First-principles data

ordered Sn0.375Ge0.375Si0.25 (Pm), antimony-for-tin substitution (Sb(Sn)) (next to 3 Ge and 1 Sn), site fraction 1/12 by PET-MAD-S 1.6 (machine-learned potential) -> energy of substitution 0.31 eV
InGa5PSb5 (P3m1) by r2SCAN+rVV10 -> calculated gap between the highest occupied and lowest unoccupied levels 0.000 eV
D03 Fe3Ga, silicon-for-iron substitution (Si(Fe)) (next to 8 Fe), Si doping level: 4.17% by TM -> electronic density of states near the Fermi level (within about 0.4 eV) 0.923 states/eV per atom, near-E_F spin polarization -36.53 %, net μ_spin per cell 44.75 μ_B, max. atomic spin moment m_s 2.424 μ_B
Au13Cu2 (P-1) by GGA-PBEsol -> lowest zone-centre optic mode frequency (negative when imaginary) 37.88 cm^-1
B1 SrS by r²SCAN -> ΔH_f -2.49 eV per atom [experiment: formation enthalpy = -472.4 kJ/mol, or -2.448 eV/atom (298 K)]
NaBGeO4 (I-4), (100) surface plane, 4.8 Å slab by HSE06 -> electron affinity (EA) 0.97 eV
Rb2NbCl6 (Fm-3m), Ta substituting for Nb, 1 in 4 by LDA -> electronic density of states near the Fermi level (within about 0.4 eV) 0.771 states/eV per atom
ordered MoSe1.5Te0.5 (P2/m), two-dimensional crystal, 1L by HSE06+D3 (remark: doubtful) -> ionization potential (IP) 5.81 eV
La2Pd4Al3Si (P-4m2) by r²SCAN -> lattice constant a 4.391 Å, cell parameter along the c axis 10.05 Å
Ba2Pt3Zn6 (P31m), neutral H interstitial, 33-atom cell, from the pure elements by BEEF-vdW (remark: doubtful: it includes the strain energy of another functional's geometry) -> energy of formation 0.23 eV
Ca2MnBiO6 (C2/m) by PBEsol+DMFT -> largest paramagnetic-state d-shell local moment at long times 3.151 μ_B, largest instantaneous d-shell moment m_inst 3.350 μ_B
ZrNbO4 (I4_1md), (110) surface plane, 4.8 Å slab by r²SCAN -> average distance from each atom to its closest neighbor 1.913 Å, distance between the top and bottom atomic planes of the slab 4.575 Å, smallest interatomic separation 1.876 Å
In4GaAs4Sb (Cm) by r²SCAN -> calculated gap between the highest occupied and lowest unoccupied levels 0.000 eV
MnSi2 (I4/mmm), (001) surface plane, 3.7 Å slab by LDA -> magnetization M 0.80 μB/atom
MnPtCu2 (I4/mmm), (100) surface plane, 3.7 Å slab by GGA-PBEsol -> max. atomic spin moment m_s 4.024 μ_B
CdHgZnSe3 (Cm), (010) surface, 4.2 Å film by r²SCAN -> surface energy γ 0.25 J m⁻²